{"compound": "ordered Ba0.75Ca0.25S", "space_group": "P4/mmm", "method": "r²SCAN+rVV10", "me* [mₑ]": 0.48}
{"compound": "LuAl3C3", "space_group": "P63/mmc", "method": "r2SCAN", "me* [mₑ]": 0.31}
{"compound": "PbUTaS6", "space_group": "P-31c", "method": "r²SCAN+rVV10", "me* [mₑ]": 7.20}
{"compound": "NaPa2UO8", "space_group": "F222", "method": "r2SCAN", "me* [mₑ]": 11.00}
{"compound": "Ga2AlN3", "space_group": "Imm2", "method": "r2SCAN", "me* [mₑ]": 0.24}
{"compound": "NiTi2O5", "space_group": "C2/c", "method": "r²SCAN+U", "me* [mₑ]": 2.80}
{"compound": "C12H13IN2O4", "space_group": "P21", "method": "r²SCAN+rVV10", "me* [mₑ]": 3.80}
{"compound": "Fr4HgAs2", "space_group": "R-3m", "method": "r²SCAN+rVV10", "me* [mₑ]": 0.24}
{"compound": "K3Bi2ScSe6", "space_group": "C2/m", "method": "r²SCAN+rVV10", "me* [mₑ]": 0.51}
{"compound": "PuHCl5", "space_group": "C2/c", "method": "r²SCAN+rVV10", "me* [mₑ]": 6.60}
{"compound": "lead bismuth oxyiodide", "space_group": "Cmcm", "method": "r2SCAN", "me* [mₑ]": 0.34}
{"compound": "rubidium trifluoromethanolate", "space_group": "P21/c", "method": "r2SCAN", "me* [mₑ]": 0.58}
{"compound": "Sr4MgSi2N6", "space_group": "Fddd", "method": "r2SCAN", "me* [mₑ]": 0.39}
{"compound": "KNa3FeH6", "space_group": "R-3m", "method": "r2SCAN", "me* [mₑ]": 0.49}
{"compound": "K2Hf2O5", "space_group": "Pnna", "method": "r2SCAN", "me* [mₑ]": 1.50}
{"compound": "K4Ta2O7", "space_group": "C2/m", "method": "r2SCAN", "me* [mₑ]": 0.59}